DFT results

crystal, space group, method, result
Ti/3-layer AlP/Si(110) heterostructure, -, PBEsol, common logarithm of the midgap density of states (DOS) 13.58 per eV and cm²; work of separation per unit area 2.06 J/m^2
"Ge:Ga (N_Ga = 10^20.57 cm⁻³, T_growth = 900 °C)", -, "HSE (25% exact exchange in Si, 33% in Ge) defect energies with mass action", log₁₀ solid solubility (cm⁻³) 20.72
monoclinic yttrium thiophosphate(001) surface, "C2/m, monoclinic", r2SCAN+rVV10, ionization potential 6.65 eV
orthorhombic scandium oxyfluoride, "Pca2₁, orthorhombic", r²SCAN, modulus of rigidity 65 GPa; Young modulus 169 GPa